Simulation summary

acetic acid adsorbed on Ru(0001), with a full layer of H in fcc hollows (coverage 0.99 per nm², intact) was studied in r2SCAN+rVV10, where its adsorbate net charge from Bader analysis equals -0.02 e and its work function shift upon adsorption equals -0.24 eV.